PBEsol run on Pd4GeSi3 in Pm, biaxially strained by -3% in the ordered crystal's own (010) plane finished: electronic DOS in a window of about ±0.4 eV centered on the Fermi energy = 0.268 states/eV per atom
GFN1-xTB (tight binding) run on Si5C in I-4m2, neutral C vacancy, supercell of 30 atoms finished: electronic DOS in a window of about ±0.4 eV centered on the Fermi energy = 0.179 states/eV per atom
PBEsol run on fcc Ca finished: electronic DOS in a window of about ±0.4 eV centered on the Fermi energy = 1.176 states/eV per atom
r2SCAN run on C14 Mg2Y in P63/mmc, neutral Y vacancy, 36-atom cell finished: electronic DOS in a window of about ±0.4 eV centered on the Fermi energy = 0.944 states/eV per atom
LDA run on CoNiIn2 in P4/mmm, Al atom occupying a Ni lattice site, 25% Al doping finished: electronic DOS in a window of about ±0.4 eV centered on the Fermi energy = 0.645 states/eV per atom, total spin magnetic moment of the cell = 0.000 μB, largest on-site spin moment = 0.000 μB, electron spin polarization in an energy window around E_F = -3.77 %
r²SCAN+D3(BJ)-ATM run on W2Ta3 in Fmmm, neutral O interstitial, supercell of 35 atoms finished: electronic DOS in a window of about ±0.4 eV centered on the Fermi energy = 0.696 states/eV per atom
PBE+D3(BJ) run on NbW2MoS8 in Pmm2, neutral Nb-on-S antisite defect (next to 2 Mo and 1 W), supercell of 24 atoms (remark: doubtful) finished: electronic DOS in a window of about ±0.4 eV centered on the Fermi energy = 0.262 states/eV per atom
r2SCAN run on Hf4Zr2TiIrSi8 in Pm finished: electronic DOS in a window of about ±0.4 eV centered on the Fermi energy = 0.380 states/eV per atom, ΔH_mix relative to Hf4Ti3IrSi8 (Pm) and Hf4Zr3IrSi8 (Pm) = 8.467 meV atom⁻¹
r²SCAN+rVV10 run on RhPd in P-6m2 finished: electronic DOS in a window of about ±0.4 eV centered on the Fermi energy = 1.901 states/eV per atom
r²SCAN+D3(BJ) run on Hf2SSe2Te in P3m1, neutral S vacancy, supercell of 24 atoms (remark: doubtful) finished: electronic DOS in a window of about ±0.4 eV centered on the Fermi energy = 0.316 states/eV per atom
r²SCAN+D3(BJ) run on ZrPtSe3Te in P3m1, S atom occupying a Te lattice site, 1 out of 4 finished: electronic DOS in a window of about ±0.4 eV centered on the Fermi energy = 0.165 states/eV per atom
r²SCAN+rVV10 run on Al3In in R-3m, Sn atom occupying an In lattice site, doped at 1 in 9, biaxially strained by -1.5% in the (111) plane finished: electronic DOS in a window of about ±0.4 eV centered on the Fermi energy = 0.395 states/eV per atom